DFT results

With transition-state theory on ωB97M-V//r²SCAN+rVV10, we obtain for the reaction O-H* + Ru(EtCp)2 → O-Ru(EtCp)* + EtCpH (Ru(EtCp)2 = bis(ethylcyclopentadienyl)ruthenium) at a full inhibitor layer of pivalic acid (bound by tBuCOOH + OH* → C5H9O2* + H2O; 2.8 per nm²), less one molecule per cell, on amorphous SiO2 with 4.1 OH per nm² (1.45 nm² cell, gas at 10 Pa) (remark: not checked against measurements; an unconfirmed saddle; one patch of a glass that a learned potential made; the slab has a lower form; with estimated vibrations) an activation energy for reaction out of the adsorbed state from the Arrhenius equation at 250 °C of 2.32 eV, a log10(k/s⁻¹) from the adsorbed state at 250 °C of -11.3, a log10 of the backward rate constant (s⁻¹) at 250 °C of 6.5 and a log10 of the reaction probability at 250 °C of -20.3.